Computed values

r2SCAN+rVV10 predicts that a surface N atom (bonded to 2 Si, and to Si of the adsorbate; level with the adsorbate-free surface's top heavy atom) beside reacted SiH4 (split into SiH3 (on N) and H (on Si)) on beta-Si$_{3}$N$_{4}$ (10$\bar{1}$0) (clean surface) (0.76 nm⁻² coverage) (remark: other products may be lower) has a shortest bond length N-Si of 1.68 Å, a longest bond length N-Si of 1.71 Å and a bond length N-Si (to the adsorbate) of 1.75 Å.

rev-vdW-DF2//r2SCAN+rVV10 predicts that the etch step CCl4(g) → CCl3 (on 2 Ga) + Cl (on 1 Ga), where the CCl3 is held only through its Cl, with no bond from its C to the surface (CCl4 breaking its C-Cl bond) on adsorbate-free GaN(10$\bar{1}$0) (in-plane cell area of 0.99 nm²) (remark: not checked against measurements; a structure isn't fully relaxed; the path was followed in a higher electronic state) has an activation barrier (from the adsorbed state) of 0.39 eV, a transition-state energy (relative to the separated reactants) of -0.33 eV and an overall barrier (largest rise from any state to a later one) of 0.39 eV.

r2SCAN-D4//ωB97X-D3(BJ) predicts that the reactant complex of the gas-phase protolysis Ti(CH3CH(CH3)O)4 + HCl → Ti(CH3CH(CH3)O)3Cl + CH3CH(CH3)OH (singlet state) (remark: not checked against measurements) has an enthalpy at 298 K relative to the separated reactants of -40.9 kJ/mol.

optB88-vdW//rev-vdW-DF2 predicts that AlI3 adsorbed on Al-terminated Ni2Al3(10-11) (remark: the same calculation in rev-vdW-DF2 missed its lab check on binding energies; some starts fell apart, so it may be short-lived) has a harmonic free energy of adsorption at 10 Pa (200 °C) of -1.67 eV, a harmonic free energy of adsorption at 10 Pa (300 °C) of -1.40 eV and a harmonic free energy of adsorption at 10 Pa (400 °C) of -1.14 eV.

r2SCAN with semicore states gives an O atom (bonded to 3 In and 1 Zn at 1.99 to 2.37 Å) in amorphous oxide with a metal composition of In:Ga:Zn = 3:1:1 (sample 5, generated by quenching, no defect introduced) (remark: such values missed their lab check; a learned potential made the glass) a quadrupole coupling C_Q of ¹⁷O of -2.72 MHz.

BEEF-vdW on rescaled rev-vdW-DF2 geometries predicts that Ir(100) with subsurface interstitial P (1.7 P/nm², most stable site at a depth of 2.15–4.3 Å) (remark: the same calculation in rev-vdW-DF2 missed its lab check on pure metals; the real surface reconstructs, unlike this one; a host atom moved far off its site) has an absorption energy (P taken from gaseous PH3 minus 3/2 H2, negative if exothermic) of 1.42 eV.

r2SCAN ΔSCF on r2SCAN+rVV10 geometries gives a surface Ag atom (bonded to 9 Ag, and to Cl of the adsorbate; level with the adsorbate-free surface's top heavy atom; one of 3 alike) beside the adsorbed product of the step MoO2Cl2 → MoO2Cl* + Cl* on clean Ag(111) (0.87 nm⁻² coverage) (remark: its lab check passed, but had no case like this; the product may have lower forms) a core-level Ag 3d5/2 binding energy (from the Fermi level, calibrated to one measured line) of 368.07 eV, a core-level Ag 3d5/2 binding-energy shift (relative to the substrate's own line) of -0.24 eV, an initial-state part of the Ag 3d5/2 shift (relative to the substrate's own line) of -0.38 eV and a final-state (screening) part of the Ag 3d5/2 shift (relative to the substrate's own line) of 0.14 eV.

HSE06 gives the O self-interstitial neighboring a substitutional Hf impurity at the La site in A-lanthanum(III) oxide (charge 0, spin 1/2, about Cs symmetry, nucleus: O with 1 O at 2.13 Å and 5 La at 2.42 to 2.97 Å, with the most spin) (remark: this charge is never the stable one) an isotropic ¹⁷O hyperfine coupling a of -102 MHz, an axial ¹⁷O hyperfine coupling b (A∥ = a + 2b) of -76.8 MHz, a quadrupole coupling eQVzz/h of ¹⁷O of -7.85 MHz, a field-gradient asymmetry η of 0.11, a net spin on the atom (in its Voronoi cell) of 0.494 electrons and a net s spin on the atom (in its PAW sphere) of 0.016 electrons.

PBEsol gives an interstitial fluorine atom at the commensurate interface between tetragonal MoSi$_{2}$(110) and the N-terminated (0001) surface of WC-type TaN (area per solute 0.71 nm², supercell with 4:9 surface cells, rotation angle 0.1°, in-plane strains in TaN of 2.8% and 2.5%) (remark: not checked against measurements; an idealized interface, with no sites tried inside the TaN) a segregation energy from an interstitial site in bulk MoSi2 (negative if bound) (most stable site) of -4.92 eV.

r2SCAN+rVV10 predicts that a surface W atom (bonded to 10 W, and to N of the adsorbate; 0.1 Å above the adsorbate-free surface's top heavy atom; one of 4 alike) beside the adsorbed product of the step N2H4 → NH2* + NH2* (N2H4 dissociates at its N-N bond) on clean W(110) (0.88 nm⁻² coverage) (remark: the product may have lower forms) has a shortest bond length W-W of 2.67 Å, a longest bond length W-W of 3.24 Å and a bond length W-N (to the adsorbate) of 2.17 Å.

r2SCAN gives an Ga atom inserted into amorphous Ta$_{50}$Si$_{20}$N$_{30}$ (initially placed in the largest voids and relaxed, averaged over sites) (remark: a learned potential made the glass) a Bader charge of Ga (at rest) of -0.25 e, a Bader volume of Ga (at rest) of 15.6 Å³, a magnetic moment of Ga (at rest) of 0 μB and a distance from Ga to its nearest atom (at rest) of 2.30 Å.

G0W0 from r2SCAN + r2SCAN relaxation energies predicts that a substitutional As impurity at the O site in sapphire (aluminium oxide) (remark: an unsure finite-size correction; the host's gap may be too narrow; not converged with the cell's size; not checked against measurements) has a transition level above valence band (+5/+4) of 2.85 eV and a transition level above valence band (+4/+3) of 3.59 eV.

DD-RSH-CAM gives a C interstitial in ordered Ga$_{0.5}$Al$_{0.5}$Sb in P$\bar{4}$m2, No. 115 (alloy with an ordered atomic arrangement) (remark: a lower state may be missing; a charge may not be stable; this method missed its lab check on levels) a zero phonon line (hole capture at charge -1) of 0.79 eV.

TASK on r2SCAN geometries gives F-43m SiGe containing 7.3×10²⁰ cm⁻³ of Be_Si defects (3.12% of Si sites) (ordered alloy supercell, periodic charge-neutral doping, pristine r2SCAN lattice constants, SOC not included) (remark: the same calculation in HSE06 missed its lab check) an optical effective mass of the holes of 0.327 m_e and a unscreened plasma energy of 2.48 eV.

HSE06//r2SCAN+rVV10 predicts that initially bare rutile SnO2(110), after replacing 4.7 O per nm² by S (cell area 1.29 nm²) (remark: sensitive to the slab's thickness) has a shift of the vacuum level from the unmodified surface (against the potential deep in the slab) of -0.53 eV.

LAK on r2SCAN geometries predicts that an O atom (bonded to 1 In and 2 Ga; 2.88 Å from the defect) at an O vacancy (charge 0; the missing O was bonded to 2 In and 1 Ga; nearest metals Ga at 1.6 Å, In at 1.8 Å, In at 2.5 Å, In at 3.3 Å and In at 3.5 Å) in amorphous In-Ga-Zn oxide (In:Ga:Zn = 4:1:1) (remark: such values missed their lab check; a learned potential made the glass) has a quadrupole coupling C_Q of ¹⁷O of 4.43 MHz.

r2SCAN predicts that C interstitial migration in hafnium diboride in P6/mmm, No. 191 (C surrounded by 2 B and 2 Hf at the rate-determining saddle point for three-dimensional diffusion) has a vibrational energy ħω of C in the fixed host (lower of two modes across the path) of 81 meV and a vibrational energy ħω of C in the fixed host (higher of two modes across the path) of 124 meV.

transition-state theory on r2SCAN+rVV10 predicts that the reaction NH2* → NH* + H* (decomposition of an adsorbed fragment; the group's H moves to a surface C atom that is bonded to its site) at two bonded surface atoms (C-NH2 and bare C) on otherwise H-covered diamond(110) surface (simulation cell of area 1.07 nm²) (remark: this method missed its lab check on barriers) has a log10 of the rate constant of crossing the barrier in s⁻¹ (700 °C) of 4.8, a log10 of the rate constant of crossing the barrier in s⁻¹ (900 °C) of 6.2 and a log10 of the rate constant of crossing the barrier in s⁻¹ (1100 °C) of 7.2.

r2SCAN+rVV10//rev-vdW-DF2 gives the surface dissociation step SiH$_{3}$Cl* + * → SiH$_{2}$Cl* + H* on Si/Ti-terminated Ti$_{5}$Si$_{3}$(0001) (remark: not checked against measurements; run without spin, with rev-vdW-DF2's change with spin added; the program warned about an electronic state) a reaction energy (each species adsorbed separately) of -1.15 eV.

optB88-vdW on rev-vdW-DF2 geometries predicts that an ordered monolayer of the phosphonic acid C6H7O3P (R-PO(OH)2 → RPO3H* + ½ H2, R = phenyl) on unpassivated θ-TaN(0001), Ta-terminated (grafting density 3.36 molecules/nm², 1 per simulation cell) (remark: this kind of calculation missed its lab check; such changes were mostly too negative; noisy by about 0.05 eV; a packing that reacted further is lower, so the layer may not last) has a change in work function on coating of -3.12 eV.

r2SCAN gives a single H substituting for one O in amorphous Sn–Zn oxide of composition Sn:Zn = 2:1 (charge state -1, H bonded to Sn (1.81 Å) and Zn (1.92 Å), closest O 2.56 Å away from H) (remark: a learned potential made the glass; this method's wavenumbers just missed their lab check) a highest harmonic wavenumber of H of 1500 cm-1 and a Bader charge of H of -0.42 e.

LC-ωPBE-D3(BJ)/SMD//B3LYP-D4 gives the aqueous cleavage of the Si-Cl bond of Si(SiH3)3-Cl (a cluster model of silicon after a halogen's etch) by acid hydrolysis with H3O⁺ (6 further explicit waters, etchant at 1 mol/L, direct path with no adduct) (remark: this method missed its lab check; probably too high, as the hydronium must stay beside the bond) a Gibbs energy barrier at 25 °C (largest rise from the reactants or any minimum reached first) of 48.5 kJ/mol and a log10 of the Eyring rate per bond in s⁻¹ (25 °C, 1 mol/L of etchant) of 4.3.

PBEsol ΔSCF on HSE06 geometries gives a Ga atom (bonded to 4 N at 1.92 to 1.95 Å; 3.8 Å from the defect's centre; 6.2 Å into the GaN from the interface at the Ga face (0001) of GaN) at interstitial H (charge -1; 2.9 Å into the GaN from the interface at the Ga face (0001) of GaN) in a stack of pseudomorphic Al0.25Ga0.75N on GaN(0001) (remark: atoms' shifts narrowly missed their lab check; one small model of the interface; the alloy is an ordered stand-in) a core-level Ga 2p binding-energy shift (relative to the mean line inside the GaN without the defect) of -0.41 eV, an initial-state part of the Ga 2p shift (relative to the mean line inside the GaN without the defect) of -0.40 eV and a final-state (screening) part of the Ga 2p shift (relative to the mean line inside the GaN without the defect) of -0.01 eV.

optB88-vdW//rev-vdW-DF2 predicts that Al(CH$_{3}$)$_{2}$/θ-CuAl$_{2}$(001) (Al termination, I precoverage 6.8 nm⁻²) (A = 1.46 nm²) (remark: the same calculation in rev-vdW-DF2 missed its lab check on clean surfaces; it binds differently on the clean surface) has a change in adsorption energy from the clean surface (positive if weaker) of -0.44 eV.

ωB97M-V//ωB97X-D3(BJ) predicts that the gas-phase dissociation Pd(OH)(hfac)⁻ → Pd(hfac)⁻ + OH (hfac: hexafluoroacetylacetonato) (remark: not checked against measurements) has a dissociation energy at 0 K of 3.33 eV.

r2SCAN+rVV10 on rev-vdW-DF2 geometries gives an ordered monolayer of the alkene C9H10 (Si-H* + R-CH=CH2 → Si-CH2CH2R*, R = benzyl) on (111) face of Si with one Si–H bond per top-layer atom (remark: not checked against measurements; a small difference, which magnifies errors) a reaction energy per added molecule (on going from 3.13 to 3.91 per nm², negative if favourable) of -2.0 eV and a reaction energy per added molecule (on going from 3.91 to 5.21 per nm², negative if favourable) of -0.3 eV.

rev-vdW-DF2 predicts that subsurface interstitial F under the Mo(111) surface (the most weakly bound atom of an adsorbed layer of 5.8 F atoms/nm² (3 per cell), with the others left on the surface, most stable site 2.15 to 4.3 Å deep) has a largest displacement of a host atom (in the cell, from all its F atoms together) of 0.45 Å and a strain energy of the host lattice (in the cell, from all its F atoms together) of 2.29 eV.

r2SCAN+rVV10 predicts that a shorted capacitor of polar (Pca21) HfO2 (111) between Ru(0001) electrodes (10 cation planes thick, hcp Ru strained to fit the film, abrupt single-domain model, polarization counted from cubic fluorite, planes counted from the interface that the polarization points away from) (remark: not checked against measurements) has an out-of-plane polar cation-anion offset in cation plane 1 of 0.15 Å, an out-of-plane polar cation-anion offset in cation plane 2 of 0.18 Å, an out-of-plane polar cation-anion offset in cation plane 3 of 0.17 Å, an out-of-plane polar cation-anion offset in cation plane 4 of 0.17 Å, an out-of-plane polar cation-anion offset in cation plane 5 of 0.17 Å and an out-of-plane polar cation-anion offset in cation plane 6 of 0.17 Å.

r2SCAN gives an O atom (neighbours Ga at 1.85 Å (which has 4 O), Ga at 1.91 Å (5 O), Ga at 1.96 Å (5 O); 2.31 Å from the defect) at an O vacancy (charge +2; the missing O was bonded to 4 Ga; nearest metals Ga at 2.1 Å, Ga at 2.2 Å, Ga at 2.3 Å, Ga at 2.5 Å and Ga at 3.4 Å) in a-Ga$_{2}$O$_{3}$ (remark: such values missed their lab check; a learned potential made the glass) a quadrupole coupling C_Q of ¹⁷O of 6.36 MHz and a field-gradient asymmetry η of 0.73.

r2SCAN+rVV10 gives ferroelectric t-PbTiO$_{3}$(001) (P4mm) between (001)-oriented copper plates with no voltage across them (TiO$_{2}$-terminated, 17 cation planes thick, fcc Cu electrodes lattice-matched to the film, sharp monodomain model, at the interface P points away from) (remark: not checked against measurements; the electrode is strained by up to 8.7%) a distance from the film's outermost cations to the electrode's first plane of 2.22 Å, a buckling of the electrode's first plane of 0.00 Å, a Bader charge of the nearer half of the electrode of 2.57 e/nm², a mean Bader charge of the film's outermost O of -1.21 e and a greatest height of the film's O beyond its outermost cations of 0.29 Å.

optB88-vdW//rev-vdW-DF2 gives the reaction CH$_{3}$C(C)NCCHN* → CH$_{3}$C(C)NC* + HCN* on Al/Co-terminated CoAl(110) precovered with 2.2 I per nm² (A = 0.91 nm²) (remark: the same calculation in rev-vdW-DF2 missed its lab check on clean surfaces' barriers; the barrier may be too high, as the path starts above the reactants' lowest state; the program warned about an electronic state) an activation barrier from the adsorbed reactant of 1.47 eV, a reverse activation barrier from the separately adsorbed products of 1.91 eV and an energy of the transition state less that on the clean surface, both relative to the gas of 0.06 eV.

HSE06-D3(BJ)//r2SCAN+rVV10 gives the reaction Br* + H* → HBr(g) (recombinative desorption) at facing atoms of two dimer rows (Ge-Br and Sn-H) on Ge(001)-(2×1), bare except at the reaction site (surface supercell of 2.56 nm²) (remark: r2SCAN+rVV10 missed its lab check on barriers) an activation barrier of 0.97 eV, a reverse barrier (from the adsorbed products) of 0.04 eV and an overall barrier (largest rise from any state to a later one, desorption included) of 1.42 eV.